First-principles data

Formula & Symmetry & System & Method & Main component V$_{zz}$ of the vanadium EFG tensor [10²¹ V/m²] & EFG asymmetry parameter η at V & Vanadium-51 quadrupolar coupling [MHz] & Highest nuclear quadrupole resonance frequency of ⁵¹V [MHz] \\
\hline
gadolinium vanadate & I4$_{1}$/amd, no. 141 & element: V & r²SCAN+U & -4.17 & 0.00 & 5.25 & 1.12 \\